Computed values

| Crystal | Space group | System | Functional | Result |
|---|---|---|---|---|
| trigonal Hf2Sn3S4Se6 | P3m1 | (0001) plane strained biaxially by +1.5% | TASK | orientationally averaged effective hole mass (harmonic average) 0.357 mₑ |
| tetragonal Na2BaIrO4 | I-4m2 | - | r2SCAN | orientationally averaged effective hole mass (harmonic average) 2.538 mₑ; largest local spin magnetic moment μ_spin 1.647 μ_B |
| tetragonal Cs2SnCl2At2 | I4/mmm | - | PBEsol | orientationally averaged effective hole mass (harmonic average) 0.260 mₑ; VRH shear modulus G 4.43 GPa; VRH Young's modulus 12.08 GPa; elastic modulus C11 37.64 GPa; elastic modulus C12 9.91 GPa |
| monoclinic ScYSe3 | P21/m | - | PBEsol | orientationally averaged effective hole mass (harmonic average) 0.423 mₑ; VRH shear modulus G 22.40 GPa; VRH Young's modulus 55.52 GPa; VRH Poisson's ratio 0.239; longitudinal wave speed cL in a polycrystal 3.692 km/s |